First-principles data

Crystal & Space group & System & Method & Result \\
\hline
monoclinic BaScCuSe3 & P21/m, #11 & Sb_Se (next to 1 Cu and 2 Sc), 1 in 12 & r²SCAN+rVV10 & substitution energy 3.03 eV \\
TiS & P63/mmc & (11-20) surface, 11.2 Å film & r²SCAN & density of states within about 0.2 eV of the Fermi level 0.740 states/eV per atom \\